hexagonal close-packed Ag by PBE+rVV10L (remark: doubtful: it includes the strain energy of another functional's geometry) → E − E$_{fcc}$ -0.90 meV per atom
hcp Pb [P6$_{3}$/mmc] by PBE (remark: doubtful) → E − E$_{fcc}$ 0.76 meV per atom
Pt [Im-3m] by TPSS (remark: doubtful: it includes the strain energy of another functional's geometry) → E − E$_{fcc}$ 98.59 meV per atom
fcc Th, initial structure: I4/mmm by PBEsol (remark: doubtful) → E − E$_{fcc}$ -19.45 meV per atom
Ce [Cmcm] by PET-OMat-S (machine-learned potential) → E − E$_{fcc}$ 48.51 meV per atom
bcc Al by MACE-MPA-0 (machine-learned potential) → E − E$_{fcc}$ 87.39 meV per atom
dhcp Pd, initial structure: P63/mmc by GFN1-xTB (tight binding) → E − E$_{fcc}$ 13.82 meV per atom
Ni [Im$\bar{3}$m] by RPBE (remark: doubtful: it includes the strain energy of another functional's geometry) → E − E$_{fcc}$ 97.10 meV per atom
bcc Cu by revPBE (remark: doubtful: it includes the strain energy of another functional's geometry) → E − E$_{fcc}$ 47.22 meV per atom
Nb [Im-3m] by GFN1-xTB (tight binding) → E − E$_{fcc}$ -156.6 meV per atom
hexagonal close-packed Ti by TPSS (remark: doubtful: it includes the strain energy of another functional's geometry) → E − E$_{fcc}$ -56.27 meV per atom
Ir [P6$_{3}$/mmc] by MACE-MPA-0 (machine-learned potential) → E − E$_{fcc}$ 38.25 meV per atom
Mn [Fm$\bar{3}$m], initial structure: Fmmm by MACE-MPA-0 (machine-learned potential) → E − E$_{fcc}$ 0.00 meV per atom